At the LAK on r2SCAN geometries level, a Zn atom (bonded to 4 O; 2.74 Å from the defect) at interstitial H (charge -1; as H on metal; nearest metals In at 1.8 Å, In at 2.0 Å, Ga at 2.7 Å, Zn at 2.7 Å and Zn at 3.0 Å) in amorphous form of InGaZnO$_{4}$ (remark: such values missed their lab check; a learned potential made the glass; usually not the lowest form at this charge; includes a lasting rearrangement of the glass) shows a quadrupole coupling C_Q of ⁶⁷Zn of 18.0 MHz. According to r2SCAN+rVV10, the band of the symmetric C-O stretch of O bonded to C and Hf (mixed with the C-C stretch of C bonded to C and two O; skeletal bend at C bonded to C and two O; one mode per cell) at the reacting site after the step OH* + CF3COOH → O2CCF3* + H2O on hydroxylated monoclinic HfO2(-111), with 2.3 terminal OH and 2.3 bridging OH per nm² (1.3 nm² cell) (remark: such values missed their lab check in r2SCAN+rVV10; the product may have lower forms) has a harmonic wavenumber of 1462 cm-1 and a harmonic wavenumber with D in place of H of 1462 cm-1. According to DFT-PBEsol, Mn_4 cluster on α-cristobalite SiO$_{2}$(101) with 4.9 single silanols per nm² (unreacted with the surface) (remark: the same calculation in r2SCAN+rVV10 missed its lab check; rests on an intact structure that is metastable against reacting with the surface; the program warned about an electronic state; its magnetic state differs between methods) has an energy of the heaped or upright form less the flat-lying form of -0.45 eV. At the DFT-r2SCAN level, Pt on Si's site next to Sn on Si's site in diamond cubic Si (Fd-3m) (net spin 0 μB at charge +2 and 1 μB at charge +1) (remark: one charge would lose its carrier to a band) shows a mass-weighted displacement ΔQ between the charge states (+2/+1) of 2.21 amu^½ Å and a largest displacement of an atom between the charge states (+2/+1) of 0.11 Å. According to harmonic transition-state theory on RPBE//rev-vdW-DF2, the elementary step *SiH → *H + *Si on Ru(10-15) has a log10 of the backward rate constant in s⁻¹ (300 °C, per site at unit coverages) of 9.5. At the transition-state theory on optB88-vdW//r2SCAN+rVV10 level, the reaction Ru(EtCp)2 → C14H17Ru* + H* (by C-H scission; Ru(EtCp)2 = bis(ethylcyclopentadienyl)ruthenium) on bare WC(0001), ending in W (0.88 nm² cell, gas at 10 Pa) (remark: r2SCAN+rVV10 missed its lab check on sticking probabilities; crowded by its periodic images; the adsorbed molecule has a nearly broken bond) shows a log10 of the net rate per site in s⁻¹, ignoring competing reactions (150 °C) of 4.2, a log10 of the net rate per site in s⁻¹, ignoring competing reactions (250 °C) of 4.1, a log10 of the net rate per site in s⁻¹, ignoring competing reactions (350 °C) of 4.1 and a log10 of the net rate per site in s⁻¹, ignoring competing reactions (450 °C) of 4.1. According to PBEsol + Landauer transport, F at the [1-10]-tilt Σ3 (112) coherent twin boundary in body-centered cubic Mo (interstitial, 2.74 solute atoms per nm²) (remark: the same calculation in r2SCAN missed its lab check on pure metals' clean boundaries) has a specific resistance added to the clean boundary's of 0.243 fΩ m², a specific resistance of 0.885 fΩ m², a mean electron reflection probability of 52.3 % and a Landauer conductance per area of 0.5909 ×10¹⁵ S/m². At the rev-vdW-DF2//r2SCAN+rVV10 level, the reaction O(surface) + F2(g) → 2 F(surface) + 1/2 O2(g) on pristine monoclinic ZrO$_{2}$(-111) slab after swapping 3.0 O atoms per nm² for 2 F atoms each (1.33 nm² cell) (remark: not checked against measurements) shows a mean reaction energy (from zero up to this coverage) of -5.07 eV. At the LC-ωPBE-D3(BJ)/SMD//B3LYP-D4 level, the aqueous cleavage of the Zn-O bond of Zn(OH)(H2O)2-OIn(OH)2(H2O) (a cluster model of an oxide of In, Ga, Zn or Sn, such as IGZO or ITO) by H2O2 (keeping its O-O bond) (3 further explicit waters, etchant at 1 mol/L, a path on which the metal first binds the new group) (remark: this method missed its lab check; includes the metal's uptake of water; the metal may hold too few waters; forms with a further bridge, which can be much lower, were left out) shows a Gibbs energy of the reactant complex relative to the separated reactants (25 °C) of -5.0 kJ/mol, a Gibbs energy of the first transition state relative to the separated reactants (Zn-O forms and 2 H transfers, 25 °C) of 24.7 kJ/mol, a Gibbs energy of the intermediate relative to the separated reactants (with the bond whole and a new group other than water on the metal, 25 °C) of -0.5 kJ/mol, a Gibbs energy of the second transition state relative to the separated reactants (Zn-O breaks, 25 °C) of 31.8 kJ/mol and a Gibbs energy of the product complex relative to the separated reactants (25 °C) of 18.3 kJ/mol. According to RPBE//rev-vdW-DF2, adsorbed RuCl₄ + adsorbed Al → adsorbed RuCl₃ + adsorbed AlCl on Al-terminated RuAl(100) (remark: the saddle is only one stage's, and another may be higher; DFT didn't follow the whole path) has an activation barrier from the separately adsorbed reactants of 0.61 eV.